Simulation summary

Compound	Symmetry	System	Theory	max. long-lived d moment (PM state) [μB]	Largest unscreened (instantaneous) d-shell local moment [μB]
CuPtF6	P-1	Sb substituting for Cu (site 1 of 2), substituted fraction x = 1/6	PBEsol+DMFT	0.942	0.991
VMn2Al5	I4/mmm	Fe substituting for Mn, 1 in 8	PBEsol+DMFT	2.186	2.700